First-principles data

Ca4Ag2ZnIn (R-3m) | r2SCAN | silver 4d occupation number per atom: 9.9 | barycentre of the filled part of the Ag 4d band referenced to the Fermi energy: -4.80 eV | zinc 3d occupation number per atom: 10 | barycentre of the filled part of the Zn 3d band referenced to the Fermi energy: -7.36 eV | indium 5s occupation number per atom: 1.6 | barycentre of the filled part of the In 5s band referenced to the Fermi energy: -5.22 eV
Na2InCrO4 (P2/m) | r2SCAN+U | oxygen 2p occupation number per atom: 5.1 | DOS-weighted average of E − E_VBM over occupied O 2p states: -2.50 eV
Pd2ZrSn (P63/mmc) | r2SCAN | tin 5p occupation number per atom: 2.9 | barycentre of the filled part of the Sn 5p band referenced to the Fermi energy: -3.35 eV
Ag3GaBr2F6 (C2/m) | r2SCAN | silver 4d occupation number per atom: 9.6 | barycentre of the filled part of the Ag 4d band referenced to the Fermi energy: -2.53 eV | gallium 4s occupation number per atom: 0.4 | barycentre of the filled part of the Ga 4s band referenced to the Fermi energy: -6.44 eV | gallium 4p occupation number per atom: 0.5 | barycentre of the filled part of the Ga 4p band referenced to the Fermi energy: -4.43 eV
MgCd2S3 (Cmc21) | r2SCAN | cadmium 4d occupation number per atom: 10 | DOS-weighted average of E − E_VBM over occupied Cd 4d states: -7.26 eV | sulfur 3p occupation number per atom: 5.3 | DOS-weighted average of E − E_VBM over occupied S 3p states: -1.70 eV
VAl28 (I-43m) | r2SCAN | vanadium 3d occupation number per atom: 3.9 | barycentre of the filled part of the V 3d band referenced to the Fermi energy: -1.43 eV | aluminum 3p occupation number per atom: 2.1 | barycentre of the filled part of the Al 3p band referenced to the Fermi energy: -4.41 eV
C4H10N2O10Zn (C2/c) | r2SCAN+rVV10 | carbon 2p occupation number per atom: 2.6 | DOS-weighted average of E − E_VBM over occupied C 2p states: -4.80 eV | oxygen 2p occupation number per atom: 4.6 | DOS-weighted average of E − E_VBM over occupied O 2p states: -3.51 eV
Ba2Ag4Zn3In (P-4m2) | r2SCAN | barium 5p occupation number per atom: 6.0 | barycentre of the filled part of the Ba 5p band referenced to the Fermi energy: -13.88 eV | silver 4d occupation number per atom: 9.9 | barycentre of the filled part of the Ag 4d band referenced to the Fermi energy: -5.05 eV | zinc 3d occupation number per atom: 10 | barycentre of the filled part of the Zn 3d band referenced to the Fermi energy: -7.44 eV
Ca4Bi6O13 (Amm2) | r2SCAN | bismuth 6s occupation number per atom: 1.6 | DOS-weighted average of E − E_VBM over occupied Bi 6s states: -8.27 eV | bismuth 6p occupation number per atom: 1.5 | DOS-weighted average of E − E_VBM over occupied Bi 6p states: -3.40 eV | oxygen 2p occupation number per atom: 5.1 | DOS-weighted average of E − E_VBM over occupied O 2p states: -2.23 eV
La4As2N2Se (C2/m) | r2SCAN+rVV10 | lanthanum 5d occupation number per atom: 1.7 | barycentre of the filled part of the La 5d band referenced to the Fermi energy: -2.79 eV | lanthanum 4f occupation number per atom: 0.2 | barycentre of the filled part of the La 4f band referenced to the Fermi energy: -1.95 eV | arsenic 4s occupation number per atom: 1.6 | barycentre of the filled part of the As 4s band referenced to the Fermi energy: -10.34 eV
Ag5TeO6 (C2/m) | r2SCAN | silver 4d occupation number per atom: 9.8 | barycentre of the filled part of the Ag 4d band referenced to the Fermi energy: -2.64 eV | tellurium 5s occupation number per atom: 0.7 | barycentre of the filled part of the Te 5s band referenced to the Fermi energy: -10.50 eV | tellurium 5p occupation number per atom: 1.3 | barycentre of the filled part of the Te 5p band referenced to the Fermi energy: -6.38 eV
Sc3RhIn2GaGe2 (Amm2) | r2SCAN | germanium 4s occupation number per atom: 1.3 | barycentre of the filled part of the Ge 4s band referenced to the Fermi energy: -9.39 eV | germanium 4p occupation number per atom: 3.2 | barycentre of the filled part of the Ge 4p band referenced to the Fermi energy: -3.44 eV
C12H36Br2P4Tc (I-42m) | r2SCAN+rVV10 | bromine 4p occupation number per atom: 5.5 | DOS-weighted average of E − E_VBM over occupied Br 4p states: -2.97 eV
BaGeF6 (R-3) | r2SCAN | fluorine 2p occupation number per atom: 5.7 | DOS-weighted average of E − E_VBM over occupied F 2p states: -1.61 eV
Ba2AlGe3 (Pmm2) | r2SCAN | germanium 4p occupation number per atom: 3.3 | barycentre of the filled part of the Ge 4p band referenced to the Fermi energy: -2.94 eV
V2NiPd (P4/mmm) | r2SCAN | vanadium 3d occupation number per atom: 3.9 | barycentre of the filled part of the V 3d band referenced to the Fermi energy: -1.78 eV | nickel 3d occupation number per atom: 8.8 | barycentre of the filled part of the Ni 3d band referenced to the Fermi energy: -2.47 eV | palladium 4d occupation number per atom: 9.2 | barycentre of the filled part of the Pd 4d band referenced to the Fermi energy: -3.86 eV
Sc6FeTe2 (P-62m) | r2SCAN | tellurium 5p occupation number per atom: 4.6 | barycentre of the filled part of the Te 5p band referenced to the Fermi energy: -4.72 eV
SrNbP (P4/nmm) | r2SCAN+rVV10 | niobium 4d occupation number per atom: 4.4 | barycentre of the filled part of the Nb 4d band referenced to the Fermi energy: -2.39 eV | phosphorus 3p occupation number per atom: 4.1 | barycentre of the filled part of the P 3p band referenced to the Fermi energy: -3.54 eV
BaNiTiS3 (Cmcm) | r2SCAN | barium 5p occupation number per atom: 6.0 | barycentre of the filled part of the Ba 5p band referenced to the Fermi energy: -13.68 eV | nickel 3d occupation number per atom: 8.8 | barycentre of the filled part of the Ni 3d band referenced to the Fermi energy: -1.79 eV | titanium 3d occupation number per atom: 2.8 | barycentre of the filled part of the Ti 3d band referenced to the Fermi energy: -3.17 eV
MnAl3 (P42/mnm) | r2SCAN | manganese 3d occupation number per atom: 6.1 | barycentre of the filled part of the Mn 3d band referenced to the Fermi energy: -2.07 eV | aluminum 3p occupation number per atom: 2.1 | barycentre of the filled part of the Al 3p band referenced to the Fermi energy: -3.65 eV
Na4Cd3PaO8 (R-3m) | r2SCAN | cadmium 4d occupation number per atom: 9.9 | barycentre of the filled part of the Cd 4d band referenced to the Fermi energy: -6.58 eV | protactinium 6d occupation number per atom: 1.7 | barycentre of the filled part of the Pa 6d band referenced to the Fermi energy: -3.21 eV | protactinium 5f occupation number per atom: 1.6 | barycentre of the filled part of the Pa 5f band referenced to the Fermi energy: -1.60 eV
Rh2MnIn (P4/mmm) | r2SCAN | indium 5p occupation number per atom: 2.1 | barycentre of the filled part of the In 5p band referenced to the Fermi energy: -3.70 eV
Sr4GeAs4 (P42/nmc) | r2SCAN+rVV10 | germanium 4s occupation number per atom: 1.3 | DOS-weighted average of E − E_VBM over occupied Ge 4s states: -9.58 eV | germanium 4p occupation number per atom: 2.6 | arsenic 4s occupation number per atom: 1.7 | DOS-weighted average of E − E_VBM over occupied As 4s states: -9.79 eV | arsenic 4p occupation number per atom: 4.5
ε-TiH2 (I4/mmm) | r2SCAN | titanium 3d occupation number per atom: 3.0 | barycentre of the filled part of the Ti 3d band referenced to the Fermi energy: -2.84 eV | hydrogen 1s occupation number per atom: 1.2 | barycentre of the filled part of the H 1s band referenced to the Fermi energy: -6.54 eV
CeTeO5 (C2/c) | r2SCAN | tellurium 5p occupation number per atom: 1.2 | DOS-weighted average of E − E_VBM over occupied Te 5p states: -5.46 eV | oxygen 2p occupation number per atom: 4.8 | DOS-weighted average of E − E_VBM over occupied O 2p states: -2.34 eV
Ca3Cu2Ni(PO4)4 (P21) | r2SCAN+U | copper 3d occupation number per atom: 9.2 | DOS-weighted average of E − E_VBM over occupied Cu 3d states: -3.38 eV | nickel 3d occupation number per atom: 8.2 | DOS-weighted average of E − E_VBM over occupied Ni 3d states: -2.65 eV | phosphorus 3p occupation number per atom: 1.0 | DOS-weighted average of E − E_VBM over occupied P 3p states: -5.15 eV
WCr8 (I4/mmm) | r2SCAN | tungsten 5d occupation number per atom: 5.0 | barycentre of the filled part of the W 5d band referenced to the Fermi energy: -2.91 eV | chromium 3d occupation number per atom: 5.0 | barycentre of the filled part of the Cr 3d band referenced to the Fermi energy: -2.45 eV
Sc6As3TeS2 (C2/m) | r2SCAN | tellurium 5s occupation number per atom: 1.7 | barycentre of the filled part of the Te 5s band referenced to the Fermi energy: -12.84 eV | tellurium 5p occupation number per atom: 4.6 | barycentre of the filled part of the Te 5p band referenced to the Fermi energy: -4.38 eV | sulfur 3p occupation number per atom: 4.9 | barycentre of the filled part of the S 3p band referenced to the Fermi energy: -5.20 eV
ScPtGa5 (P4/mmm) | r2SCAN | gallium 4p occupation number per atom: 2.1 | barycentre of the filled part of the Ga 4p band referenced to the Fermi energy: -4.25 eV
CsCuMnBr6 (P1) | r2SCAN+U+rVV10 | cesium 5p occupation number per atom: 6.0 | DOS-weighted average of E − E_VBM over occupied Cs 5p states: -6.99 eV | copper 3d occupation number per atom: 9.5 | DOS-weighted average of E − E_VBM over occupied Cu 3d states: -3.35 eV | manganese 3d occupation number per atom: 5.1 | DOS-weighted average of E − E_VBM over occupied Mn 3d states: -3.95 eV
ordered ZrAs0.5P0.5 (R3m) | r2SCAN | zirconium 4d occupation number per atom: 3.1 | barycentre of the filled part of the Zr 4d band referenced to the Fermi energy: -3.04 eV | arsenic 4s occupation number per atom: 1.5 | barycentre of the filled part of the As 4s band referenced to the Fermi energy: -11.25 eV | arsenic 4p occupation number per atom: 3.8 | barycentre of the filled part of the As 4p band referenced to the Fermi energy: -3.22 eV
TaNb2In (P4/mmm) | r2SCAN | tantalum 5d occupation number per atom: 4.0 | barycentre of the filled part of the Ta 5d band referenced to the Fermi energy: -1.92 eV | niobium 4d occupation number per atom: 4.3 | barycentre of the filled part of the Nb 4d band referenced to the Fermi energy: -2.02 eV | indium 5s occupation number per atom: 1.0 | barycentre of the filled part of the In 5s band referenced to the Fermi energy: -6.48 eV